Simulation summary

* neutral Rb atom interacting with a neutral La atom in vacuum, lowest electronic state found, head-on collision, vs. center-of-mass energy: scalar-relativistic ωB97M-V (remark: not checked against measurements) r$_{min}$ at 1 eV 2.549 Å, r$_{min}$ at 3 eV 2.289 Å, r$_{min}$ at 10 eV 1.958 Å, r$_{min}$ at 30 eV 1.623 Å, r$_{min}$ at 100 eV 1.271 Å, r$_{min}$ at 300 eV 0.967 Å
* one Zr atom on free-standing graphene with a six-atom hole (one ring), where it lands: r2SCAN+rVV10 (remark: this method missed its lab check) out-of-plane distance from the center plane of the sheet 0.00 Å
* YF$_3$(010), reaction Y* + 3 F* + Si(CH3)3(OCH3)(g) → Y vacancy + YF2(OCH3)(g) + SiF(CH3)3(g) at a top Y atom (originally bonded to 8 F), 1.66 nm² supercell: r2SCAN+rVV10 (remark: this method missed its lab check on which materials etch) ΔE$_{overall}$ per atom removed 6.58 eV
* β-Si$_3$N$_4$(0001) with 6.0 OH/nm² and 6.0 NH/nm², reaction O-H* + HfCp(OMe)3 → O-Hf(C5H5)(OMe)2* + MeOH (HfCp(OMe)3 = (cyclopentadienyl)trimethoxohafnium), supercell area 1.50 nm², p$_{gas}$ = 10 Pa: transition-state theory on r2SCAN+rVV10 (remark: this method missed its lab check on sticking probabilities; the slab has a lower form) log10 of the site-normalized net reaction rate in s⁻¹ at 150 °C, with competing channels neglected 4.1, log10 of the site-normalized net reaction rate in s⁻¹ at 250 °C, with competing channels neglected 3.9, log10 of the site-normalized net reaction rate in s⁻¹ at 350 °C, with competing channels neglected 3.0, log10 of the site-normalized net reaction rate in s⁻¹ at 450 °C, with competing channels neglected 1.9
* gas-phase reaction SiH3Br → SiHBr + H2: r2SCAN-D4//PBE0-D3(BJ) (remark: the same calculation in ωB97M-V missed its lab check on main-group barriers) ΔH‡_298 (single step) 239.1 kJ mol⁻¹
* wurtzite-structure AlN containing 25 at.% zinc and 8.33 at.% tungsten relative to total cations, σ = 0, single SQS configuration, Al$_{32}$Zn$_{12}$W$_4$N$_{48}$: r2SCAN (remark: the same calculation in r2SCAN+rVV10 missed its lab check; the gap is narrow, which makes responses unsure) high-frequency dielectric constant perpendicular to the c axis 5.58, extraordinary component of the high-frequency dielectric tensor, E ∥ c 5.75
* reaction Ti(N(CH3)2)2Cl2* + Si* → Ti(N(CH3)2)2Cl* + SiCl* on Si-terminated C54-TiSi2(111): harmonic transition-state theory on r2SCAN+rVV10//rev-vdW-DF2 (remark: the same calculation in rev-vdW-DF2 missed its lab check on barriers; the barrier may be too low, as DFT didn't follow the whole path) log10 of the reverse rate constant in s⁻¹ at 300 °C, per site at unit coverages 10.2
* surface reaction CH$_3$N* → CH$_2$N* + H* on the Al-terminated γ-TiAl(110) surface: rev-vdW-DF2 (remark: this method missed its lab check) intrinsic activation energy of the surface step, from the adsorbed reactant 0.97 eV
* clean GaAs(110), Cl atom (in Cl3Si; bonded to Si; one of 3 alike) of reacted SiCl4 (split into Cl3Si (on As) and Cl (on Ga)), adsorbate coverage of 0.74 per nm²: HSE06 ΔSCF on r2SCAN+rVV10 geometries (remark: its lab check passed, but had no case like this; other products may be lower) Cl 2p3/2 binding energy (referenced to the vacuum level of the adsorbate-free surface, calibrated to one measured line) 204.99 eV
* amorphous oxide of In and Ga in the atomic ratio 1:1, O atom (bonded to 2 In and 1 Ga; 3.83 Å from the defect) at interstitial H (charge +1; as a hydroxyl; nearest metals In at 2.7 Å, In at 2.7 Å, In at 2.9 Å, Ga at 2.9 Å and In at 3.0 Å): r2SCAN (remark: not checked against measurements; a learned potential made the glass; without the cell's charged background, about 0.2 eV higher per unit of positive charge; with the core hole its sign may differ) initial-state ΔBE(O 1s) vs. the O mean in the defect-free film -0.53 eV, initial-state O 1s core-level binding energy shift relative to the same atom in the defect-free structure 0.08 eV
* a-SiO$_2$ with a surface OH coverage of 4.1 per nm², RuO4 adsorbed on a full inhibitor layer of pivalic acid (bound by tBuCOOH + OH* → C5H9O2* + H2O; 2.8 per nm²), surface cell area 1.45 nm²: transition-state theory on r2SCAN+rVV10 (remark: not checked against measurements; one patch of a glass that a learned potential made; the slab has a lower form; with estimated vibrations) activation energy for molecular desorption from the Arrhenius equation at 250 °C 0.46 eV, log10 of the pre-exponential for desorption of the adsorbed molecule without reaction, in s⁻¹, at 250 °C 15.4, log10 of the rate coefficient for molecular desorption in s⁻¹ at 150 °C 9.9, log10 of the rate coefficient for molecular desorption in s⁻¹ at 250 °C 11.0, log10 of the rate coefficient for molecular desorption in s⁻¹ at 350 °C 11.7
* AlN(10$\bar{1}$0) surface without adsorbates, reaction GaCl3(g) → GaCl2* + Cl* (dissociative adsorption; GaCl2 goes to the N atom and Cl to the Al atom) at two bonded surface atoms (bare Al and bare N), 1.23 nm² supercell: r2SCAN+rVV10 (remark: the saddle covers only a later part of the step; the saddle may be that of another motion) R(Ga-N) in the transition-state geometry, new bond 1.94 Å, R(Cl-Al) in the transition-state geometry, new bond 2.16 Å, R(Ga-Cl) in the transition-state geometry, bond broken 3.41 Å, lower bound on the imaginary vibrational wavenumber of the transition state 19 cm⁻¹